We ran LAK on a neutral Li interstitial in Ge3N4 (I-43d) (28-atom cell, from the pure elements) (remark: doubtful: it includes the strain energy of another functional's geometry) and found that its ΔE_f is 3.35 eV. When a neutral N vacancy (site 4 of 4) in Ge3Si3N8 (C2) (28-atom cell, from the pure elements) is calculated with SevenNet-0+D3(BJ) (machine-learned potential), the ΔE_f is 3.96 eV. When a neutral Al-on-Y antisite in YAl2Ge2 (P-3m1) (30-atom cell, from the pure elements) is calculated with LDA (remark: doubtful: it includes the strain energy of another functional's geometry), the ΔE_f is 3.13 eV. We ran PBE+D3(BJ) on a neutral N vacancy (next to 1 Ga) in Sr6AlGaN6 (P-6) (28-atom cell, from the pure elements) (remark: doubtful: it includes the strain energy of another functional's geometry) and found that its ΔE_f is 2.08 eV. When a neutral W vacancy in WMoS2Te2 (P3m1) (24-atom cell, from the pure elements) is calculated with rev-vdW-DF2, the ΔE_f is 3.18 eV. When neutral gallium on the selenium site (3-fold site) in lacunar spinel Ta4GaSe8 (vs. pure elements, 26 atoms/cell) is calculated with GGA-PBEsol, the ΔE_f is 2.86 eV. When a neutral S vacancy (site 1 of 3) in Zn2SSe (P3m1) (48-atom cell, from the pure elements) is calculated with GGA-PBEsol, the ΔE_f is 3.79 eV. When a neutral Al vacancy (4-fold site) in ScAl3C3 (P63/mmc) (42-atom cell, from the pure elements) is calculated with r²SCAN (remark: doubtful), the ΔE_f is 5.85 eV. When a neutral Te vacancy (next to 3 Sb) in GeSb2Te4 (R3m) (28-atom cell, from the pure elements) is calculated with PET-MAD-S 1.6 (machine-learned potential) (remark: doubtful: it includes the strain energy of another functional's geometry), the ΔE_f is 1.32 eV. When a neutral vacant scandium site (site 2 of 3) in AlSc7N8 (Cmmm, #65) (vs. pure elements, 32 atoms/cell) is calculated with MACE-MPA-0 (machine-learned potential), the ΔE_f is 8.20 eV. When a neutral Ge vacancy (site 3 of 5) in Ge5SiN8 (Pm) (28-atom cell, from the pure elements) is calculated with r²SCAN, the ΔE_f is 9.19 eV. When a neutral vacant gallium site (site 1 of 3) in Ga3InS4 (P3m1, #156) (vs. pure elements, 32 atoms/cell) is calculated with PBE+D3(BJ), the ΔE_f is 2.68 eV.